| Crystal | Symmetry | Method | Remark | Net magnetic moment [μB/atom] |
|---|---|---|---|---|
| hexagonal LaB$_{3}$O$_{6}$ | P6$_{3}$ | r2SCAN | - | 0.00 |
| Rb2SiO3 | Cmcm | HSE06 | - | 0.00 |
| cubic Ni$_{4}$IrTe$_{4}$ | Fm-3m | PBEsol | - | 0.00 |
| AuVF7 | C2/m | r2SCAN+U | - | 0.00 |
| cubic Cs$_{3}$RbBr$_{4}$ | Pm-3m | HSEsol | - | 0.00 |
| KOH·2H2O | P4mm | r2SCAN | - | 0.00 |
| hexagonal ScAuAl | P-62m | r2SCAN | - | 0.00 |
| LiBiF4 | Pmmn | HSE06 | - | 0.00 |
| Li2CdSiO4 | Pmn21 | r2SCAN | - | 0.00 |
| tetragonal Fe$_{4}$CuAl$_{8}$ | I4/mmm | r2SCAN | - | 0.00 |
| monoclinic AsSeI | C2/m | r2SCAN+rVV10 | - | 0.00 |
| rhombohedral RbY(CO$_{3}$)$_{2}$ | R-3m | r2SCAN | - | 0.00 |
| tetragonal LuScN$_{2}$ | P4/mmm | r2SCAN+rVV10 | - | 0.00 |
| tetragonal Sr$_{2}$ZnGe$_{2}$OS$_{6}$ | P-42$_{1}$m | r2SCANh | - | 0.00 |
| tetragonal CsIBr | I4/mmm | r2SCAN | - | 0.00 |
| orthorhombic CaVO$_{3}$ | - | r2SCAN+U | - | 0.00 |
| orthorhombic GdCrO$_{3}$ | - | r2SCAN | - | 0.00 |
| orthorhombic ZrPtBe | Pnma | r2SCAN | - | 0.00 |
| tetragonal Na$_{2}$GeN$_{2}$ | I-42d | HSE06 | - | 0.00 |
| orthorhombic K$_{2}$Li$_{3}$FeS$_{4}$ | C222 | r2SCAN | - | 0.00 |
| trigonal Hf$_{2}$SnS$_{6}$ | P-3m1 | PBE | - | 0.00 |
| rhombohedral KCd$_{4}$Bi$_{3}$ | R-3m | r2SCAN | - | 0.00 |
| tetragonal CsIrO$_{4}$ | I4$_{1}$/amd | r2SCAN | - | 0.00 |
| orthorhombic La$_{3}$Fe$_{2}$Ni$_{13}$ | Cmmm | r2SCAN | - | 0.57 |
| EuMnSi | P4/nmm | r2SCAN | - | 0.00 |
| triclinic LiAl(SO$_{4}$)$_{2}$ | P1 | r2SCAN | - | 0.00 |
| rhombohedral PbBO$_{3}$ | R-3 | r2SCAN | - | 0.00 |
| LiNiPO4·3H2O | P3 | r2SCAN+U+rVV10 | the magnetic order is undecided | 0.12 |
| Cs3CuCoO5 | P-1 | r2SCAN | - | 0.50 |
| monoclinic BaFeTeO$_{6}$ | C2/c | r2SCAN+U | the magnetic order is undecided | 0.44 |
| monoclinic CuFeO(AsO$_{4}$) | C2/c | r2SCAN+U | - | 0.00 |
| Ni2In-type MnCoSi | - | r2SCAN | - | 0.00 |